DFT results

| compound | symmetry | system | functional | remark | net magnetic moment of the simulation cell (spin only) [μ_B] | maximum local spin moment [μ_B] |
|---|---|---|---|---|---|---|
| wurtzite boron phosphide | - | point defect B<sub>P</sub>[0], 36-atom cell | rSCAN | doubtful | 0.241 | 0.029 |
| rhombohedral Ge<sub>2</sub>SiN<sub>4</sub> | R3m | point defect C<sub>N</sub> (site 4 of 4), 12.5% C | PBEsol | doubtful | 0.274 | 0.082 |
| 8H-zinc sulfide | P6<sub>3</sub>mc | point defect Sb<sub>S</sub> (site 3 of 4), 1 in 24 | PBE | doubtful: the moment doesn't fit the electron count, so bands are partly filled on this k-mesh | 0.750 | 0.170 |
| α-cristobalite silica | - | point defect H<sub>i</sub>[0], 24-atom cell | AM05 | - | 1 | 0.883 |